Calculations on CdIr<sub>2</sub>Sn<sub>2</sub> (space group P-3m1, no. 164) with MS0 yield a density of states within about 0.2 eV of the Fermi level of 0.399 states/eV per atom.
With HSE06+D3(BJ), we obtain for VSTe (space group P3m1, no. 156) (on the lattice of SnSTe) a density of states within about 0.2 eV of the Fermi level of 0.429 states/eV per atom, a spin polarisation near the Fermi level of 38.93 % and a largest spin moment on one atom of 1.856 μB.
With GGA-PBEsol, we obtain for BaPd<sub>3</sub>Au<sub>2</sub> (space group P6/mmm, no. 191) a density of states within about 0.2 eV of the Fermi level of 0.658 states/eV per atom, a shear modulus (Hill average) of 47.28 GPa, a Young's modulus (Hill average) of 124.8 GPa, an elastic constant C11 of 160.3 GPa, an elastic constant C12 of 79.13 GPa and an elastic constant C13 of 88.14 GPa.
Calculations on V<sub>7</sub>Mo (space group I4/mmm, no. 139) with HISS yield a density of states within about 0.2 eV of the Fermi level of 1.054 states/eV per atom.
With DFT-LDA, we obtain for VAu<sub>5</sub> (space group P4/mmm, no. 123) (remark: not the ground state; doubtful) a density of states within about 0.2 eV of the Fermi level of 0.668 states/eV per atom.
With GGA-PBEsol, we obtain for WSi (space group P2<sub>1</sub>3, no. 198) a density of states within about 0.2 eV of the Fermi level of 0.574 states/eV per atom, a shear modulus (Hill average) of 144.8 GPa, a Young's modulus (Hill average) of 364.4 GPa, an elastic constant C11 of 447.6 GPa, an elastic constant C12 of 153.6 GPa and an elastic constant C44 of 143.3 GPa.
Calculations on Co<sub>2</sub>TaSi<sub>2</sub> (space group I4/mmm, no. 139) with HSE06 hybrid DFT yield a density of states within about 0.2 eV of the Fermi level of 0.306 states/eV per atom, a shear modulus (Hill average) of 134.7 GPa, a Young's modulus (Hill average) of 340.9 GPa, an elastic constant C11 of 401.8 GPa, an elastic constant C12 of 169.6 GPa and an elastic constant C13 of 152.2 GPa.
Calculations on Sc<sub>3</sub>ZnAl<sub>2</sub> (space group P4/mmm, no. 123) (-3% biaxial strain in the (110) plane) with rSCAN yield a density of states within about 0.2 eV of the Fermi level of 0.499 states/eV per atom.
With r2SCAN+SOC, we obtain for omega-phase Ti a density of states within about 0.2 eV of the Fermi level of 0.837 states/eV per atom.
With TM, we obtain for epsilon-Cu<sub>3</sub>Sn (space group Pmmn, no. 59) a density of states within about 0.2 eV of the Fermi level of 0.271 states/eV per atom.
With r2SCAN meta-GGA, we obtain for Sc<sub>2</sub>Si<sub>3</sub>Ge (space group R-3m, no. 166) a density of states within about 0.2 eV of the Fermi level of 0.741 states/eV per atom, a Drude plasma energy (mean over directions) of 5.586 eV, a Drude plasma energy (in the basal plane) of 5.680 eV, a Drude plasma energy (along c) of 5.392 eV, a resistivity times mean free path, ρλ (mean over directions) of 8.933 10⁻¹⁶ Ω m² and a resistivity times mean free path, ρλ (in the basal plane) of 8.435 10⁻¹⁶ Ω m².
Calculations on TaTi<sub>3</sub>C<sub>2</sub>N<sub>2</sub> (space group P4/mmm, no. 123) (on the lattice of HfTi3C2N2) with rev-vdW-DF2 yield a density of states within about 0.2 eV of the Fermi level of 0.376 states/eV per atom.
With AM05, we obtain for Hf<sub>2</sub>Mo<sub>2</sub>C<sub>3</sub> (space group I4/mmm, no. 139) a density of states within about 0.2 eV of the Fermi level of 0.498 states/eV per atom.
With r2SCAN meta-GGA, we obtain for Y<sub>3</sub>HfZn<sub>4</sub> (space group P4/mmm, no. 123) a density of states within about 0.2 eV of the Fermi level of 0.790 states/eV per atom.
Calculations on BaScZn<sub>4</sub> (space group Pmmm, no. 47) with r2SCAN meta-GGA yield a density of states within about 0.2 eV of the Fermi level of 0.685 states/eV per atom, a shear modulus (Hill average) of 23.31 GPa, a Young's modulus (Hill average) of 59.56 GPa, a Poisson's ratio (Hill average) of 0.278, a longitudinal speed of sound in a polycrystal of 3.659 km/s and a transverse speed of sound in a polycrystal of 2.030 km/s.
Calculations on Sr<sub>2</sub>Au<sub>3</sub>Ga (space group Pmm2, no. 25) with OFR2 yield a density of states within about 0.2 eV of the Fermi level of 0.583 states/eV per atom.
With r2SCAN meta-GGA, we obtain for CrAu<sub>5</sub> (space group P4/mmm, no. 123) (remark: not the ground state) a density of states within about 0.2 eV of the Fermi level of 0.443 states/eV per atom, a spin polarisation near the Fermi level of 23.76 % and a largest spin moment on one atom of 3.788 μB.
With r2SCAN+rVV10, we obtain for Ba<sub>2</sub>CoGa (space group R3m, no. 160) a density of states within about 0.2 eV of the Fermi level of 1.183 states/eV per atom.
With HSE06 hybrid DFT, we obtain for Mg<sub>2</sub>Sc<sub>2</sub>Ni (space group I4/mmm, no. 139) (-1% biaxial strain in the (001) plane) a density of states within about 0.2 eV of the Fermi level of 0.431 states/eV per atom.
With vdW-DF-cx, we obtain for Pt<sub>2</sub>Cu<sub>2</sub>AsPS<sub>4</sub> (space group Cm, no. 8) a density of states within about 0.2 eV of the Fermi level of 0.089 states/eV per atom.
Calculations on ZnYPd<sub>2</sub> (space group P4/mmm, no. 123) with HSE06 hybrid DFT yield a density of states within about 0.2 eV of the Fermi level of 0.240 states/eV per atom, a mean Fermi velocity of 8.754 10⁵ m/s, a shear modulus (Hill average) of 36.72 GPa, a Young's modulus (Hill average) of 98.84 GPa, an elastic constant C11 of 137.4 GPa and an elastic constant C12 of 91.83 GPa.
With HSE06 hybrid DFT, we obtain for Hf<sub>2</sub>GaC (space group R-3m, no. 166) a density of states within about 0.2 eV of the Fermi level of 0.230 states/eV per atom and a mean Fermi velocity of 7.389 10⁵ m/s.
Calculations on BaEu<sub>4</sub>Li (space group P4/mmm, no. 123) with GGA-PBEsol yield a density of states within about 0.2 eV of the Fermi level of 1.701 states/eV per atom, a spin polarisation near the Fermi level of 43.95 %, a shear modulus (Hill average) of 9.88 GPa, a Young's modulus (Hill average) of 24.07 GPa, an elastic constant C11 of 27.81 GPa and an elastic constant C12 of 3.07 GPa.
With GGA-PBEsol, we obtain for rock-salt GaTe (-1% uniaxial strain along [111]) a density of states within about 0.2 eV of the Fermi level of 0.388 states/eV per atom, a mean Fermi velocity of 11.73 10⁵ m/s, an energy relative to the unstrained cell of 0.312 meV/atom and a uniaxial stress, positive in tension of -0.447 GPa.
With GGA-PBEsol, we obtain for Mg<sub>2</sub>Ir<sub>3</sub>Zn<sub>3</sub> (space group Amm2, no. 38) a density of states within about 0.2 eV of the Fermi level of 0.527 states/eV per atom, a shear modulus (Hill average) of 63.87 GPa, a Young's modulus (Hill average) of 168.9 GPa, a Poisson's ratio (Hill average) of 0.322, a longitudinal speed of sound in a polycrystal of 4.585 km/s and a transverse speed of sound in a polycrystal of 2.348 km/s.
Calculations on Ba2HfTiRh2Sb4 (space group C222) with DFT-LDA yield a density of states within about 0.2 eV of the Fermi level of 0.472 states/eV per atom.
Calculations on PdNi<sub>2</sub>InSb (space group P3m1, no. 156) (at 10 GPa) with GGA-PBEsol yield a density of states within about 0.2 eV of the Fermi level of 0.485 states/eV per atom.
Calculations on fluorite-type CoSi<sub>2</sub> (space group Fm-3m, no. 225) with DFT-LDA yield a density of states within about 0.2 eV of the Fermi level of 0.335 states/eV per atom and a mean Fermi velocity of 7.649 10⁵ m/s.
Calculations on Mo<sub>2</sub>IrRh (space group P4/mmm, no. 123) (+2.4% biaxial strain in the (001) plane) with HSE06 hybrid DFT yield a density of states within about 0.2 eV of the Fermi level of 0.401 states/eV per atom, a mean Fermi velocity of 8.448 10⁵ m/s, an energy relative to the unstrained cell of 30.39 meV/atom and a mean in-plane stress, positive in tension of 13.57 GPa.
Calculations on WMoSi<sub>2</sub>C<sub>4</sub> (space group P3m1, no. 156) (+2% uniaxial strain along [0001]) with HSE06 hybrid DFT yield a density of states within about 0.2 eV of the Fermi level of 0.255 states/eV per atom, an energy relative to the unstrained cell of 6.576 meV/atom and a uniaxial stress, positive in tension of 9.332 GPa.
With HSE12s, we obtain for SrCu<sub>4</sub>P<sub>2</sub> (space group R-3m, no. 166) a density of states within about 0.2 eV of the Fermi level of 0.088 states/eV per atom.
Calculations on Y<sub>2</sub>AuAg (space group Amm2, no. 38) with SOGGA yield a density of states within about 0.2 eV of the Fermi level of 0.796 states/eV per atom and a mean Fermi velocity of 3.429 10⁵ m/s.